Computed values

Zn2SnGeN4 [Pc], +2% uniaxial strain along [100], other dimensions held by DFT (LDA) -> computed bandgap 0.88 eV
SnSi$_{2}$O$_{6}$ [C2, no. 5], on the lattice of TiSi2O6 by DFT-PBE -> computed bandgap 3.22 eV
Ti$_{3}$Ag [Pm$\bar{3}$m, no. 221] by DFT-PBE -> computed bandgap 0.00 eV
h-BN [P6$_{3}$/mmc, no. 194], -3% biaxial strain in the (0001) plane, other dimensions held by GW (G0W0@PBE) -> computed bandgap 5.48 eV [measured: unstrained BN (h-BN, P63/mmc): band gap = 5.97 eV (approximate)]